Computed values

crystal, symmetry, functional, result
KNaAg2Se2, P-3m1, r2SCAN+rVV10, calculated direct gap Eg^dir 0.49 eV
RbBrCl3, P1, r2SCAN+rVV10, cell volume per atom 31.3 Å^3/atom
Ta2B, I4/mcm, DFT-r2SCAN, average Bader charge of Ta 0.75 e; average Bader charge of B -1.49 e
Ca2VO4Cl, Pbcm, DFT-r2SCAN, r2SCAN band gap without spin-orbit coupling 3.85 eV
Mg2Rh5InB2, P4/mbm, DFT-r2SCAN, calculated bandgap energy 0.00 eV
Mg3Rh2Ag, Cmmm, DFT-r2SCAN, mean atoms-in-molecules (AIM) basin volume for Mg 5.4 Å3; mean atoms-in-molecules (AIM) basin volume for Rh 26.6 Å3; mean atoms-in-molecules (AIM) basin volume for Ag 23.9 Å3
Ca3MnN3, Cmcm, DFT-r2SCAN, 3d-projected electron count per Mn site in the occupied bands 5.4; barycentre of the filled part of the Mn 3d band referenced to the valence band edge Ev -2.93 eV; 2p-projected electron count per N site in the occupied bands 4.6; barycentre of the filled part of the N 2p band referenced to the valence band edge Ev -3.28 eV
InGeF3, Cm, r2SCAN+rVV10, Ge quadrupolar coupling constant CQ (absolute value) 87.9 MHz; highest ν_NQR(Ge) 14.6 MHz
Y4Pt3Ga16, P4/mmm, DFT-r2SCAN, spectral width of the indefinite-permittivity range 0.00 eV; mean imaginary part of the interband dielectric function from 800 to 2500 nm 35
Ti2Ir5GaB2, P4/mbm, DFT-r2SCAN, calculated bandgap energy 0.00 eV
Nb2BC, Cmcm, DFT-r2SCAN, mean imaginary part of the interband dielectric function from 800 to 2500 nm 24
SrIr3Si2, Imma, DFT-r2SCAN, C11 343 GPa; C12 124 GPa; C13 137 GPa; C22 318 GPa; C23 93.5 GPa; C33 311 GPa
C4H11N9O8, P-1, r2SCAN+rVV10, 2p-projected electron count per N site in the occupied bands 3.0; barycentre of the filled part of the N 2p band referenced to the valence band edge Ev -5.26 eV
Y2O(CN2)2, C2/c, DFT-r2SCAN, compression modulus 120 GPa
Y2Mg3In3, Pmmm, DFT-r2SCAN, ΔHf -0.43 eV atom⁻¹
Ba6AgAu, R-3, DFT-r2SCAN, C15 0.5 GPa
CaBi2RhO6, P21/c, DFT-r2SCAN, Bi quadrupolar coupling constant CQ (absolute value) 211 MHz; highest ν_NQR(Bi) 32.7 MHz; Vzz at the Rh nucleus -5.89 ×10²¹ V/m²; rhodium electric field gradient (EFG) asymmetry parameter 0.39
Nd2Co(SO4)2(TeO3)2, P-1, r2SCAN+U, "size of the spin moment μS per cobalt atom with spin-orbit interaction, neglecting 4f moments 2.64 μB; total ms (with SOC, excl. 4f) 3.00 μB per formula unit"
Y2NiIr, Amm2, DFT-r2SCAN, reflectance (λ = 450 nm) 57 %; reflectance (λ = 550 nm) 58 %; reflectance (λ = 633 nm) 59 %; reflectance (λ = 650 nm) 59 %
Y2Bi2O, C2/m, r2SCAN+rVV10, reflectance (λ = 450 nm) 40 %; reflectance (λ = 550 nm) 41 %; reflectance (λ = 633 nm) 40 %; reflectance (λ = 650 nm) 40 %
Bi2Sn3Te6, R3m, r2SCAN+rVV10, unscreened plasma frequency 1.01 eV; rms band velocity at the Fermi level 3.66 ×10⁵ m/s; ρ0 × λ 194 ×10⁻¹⁶ Ω m²; plasma frequency along the direction where it is lowest 0.62 eV; max. plasma freq. 1.16 eV; ρλ along the most favorable axis 149 ×10⁻¹⁶ Ω m²
BaSnAs2, I4/mcm, r2SCAN+rVV10, mean energy of the filled arsenic 4s states measured from the Fermi level -10.26 eV; 4p-projected electron count per As site in the occupied bands 4.1; mean energy of the filled arsenic 4p states measured from the Fermi level -2.24 eV
ZrTiAuIn, P4mm, DFT-r2SCAN, Zr 4d projected DOS at the Fermi level (states/eV per Zr atom) 1.23; Ti 3d projected DOS at the Fermi level (states/eV per Ti atom) 1.15; Au 5d projected DOS at the Fermi level (states/eV per Au atom) 0.13; In 5s projected DOS at the Fermi level (states/eV per In atom) 0.021; In 5p projected DOS at the Fermi level (states/eV per In atom) 0.19
FeAsO4, Pmn21, r2SCAN+U, mean Fe spin magnetic moment including the spin polarization it induces 5 μB
PtS4F, P-1, r2SCAN+rVV10, C44 6.3 GPa; C55 2.5 GPa; C66 43.7 GPa; C14 -2.0 GPa; C15 -0.6 GPa; C16 -2.4 GPa
Sr2Ag3US6, C2/m, DFT-r2SCAN, "hole effective mass at 15° from the c axis 0.61 m0; hole effective mass at 15° from the normal to the bc plane 3.6 m0; b-axis hole mass mh,b 3.6 m0"
Ba2Rh3PtSb4, P-4m2, DFT-r2SCAN, Vzz at the Ba nucleus 0.82 ×10²¹ V/m²; barium electric field gradient (EFG) asymmetry parameter 0.63; Ba quadrupolar coupling constant CQ (absolute value) 4.69 MHz; highest ν_NQR(Ba) 2.49 MHz
Na3(CO3)F, R-3c, DFT-r2SCAN, 2p-projected electron count per C site in the occupied bands 1.4; barycentre of the filled part of the C 2p band referenced to the valence band edge Ev -5.93 eV; 2p-projected electron count per O site in the occupied bands 4.9; barycentre of the filled part of the O 2p band referenced to the valence band edge Ev -2.98 eV; 2p-projected electron count per F site in the occupied bands 5.8; barycentre of the filled part of the F 2p band referenced to the valence band edge Ev -2.99 eV
BaCuZn2, R-3m, DFT-r2SCAN, mean atoms-in-molecules (AIM) basin volume for Ba 31.7 Å3; mean atoms-in-molecules (AIM) basin volume for Cu 21.1 Å3; mean atoms-in-molecules (AIM) basin volume for Zn 20.5 Å3
Ga8Al3, C2/m, DFT-r2SCAN, resistivity–mean free path product along the worst axis 6.92 ×10⁻¹⁶ Ω m²
NiRh4Ge2, R-3m, DFT-r2SCAN, C11 332 GPa; C12 161 GPa; C13 137 GPa; C33 336 GPa; C44 79.8 GPa; C14 -0.5 GPa
EuFeOSe, P4/nmm, DFT-r2SCAN, Eu 5d projected DOS at the Fermi level (states/eV per Eu atom) 0.10; Eu 4f projected DOS at the Fermi level (states/eV per Eu atom) 1.71; Fe 3d projected DOS at the Fermi level (states/eV per Fe atom) 1.34; O 2p projected DOS at the Fermi level (states/eV per O atom) 0.14; Se 4p projected DOS at the Fermi level (states/eV per Se atom) 0.14